DFT results

Ag4CdGe2S7 (Cc, No. 9), electrons in the conduction band / HSE06+SOC / Seebeck coefficient α for a doping density of 1e+18/cm³ at 900 K -435 uV/K / Seebeck coefficient α for a doping density of 1e+19/cm³ at 900 K -243 uV/K / Seebeck coefficient α for a doping density of 1e+20/cm³ at 900 K -89 uV/K
potassium tetrafluoropalladate(II) (C2/m, No. 12) / r²SCAN / RMS atomic displacement (F, a axis, 298 K) 0.155 Å / root-mean-square displacement of fluorine atoms along b at 298 K 0.127 Å / u_rms of F along c at 298 K 0.151 Å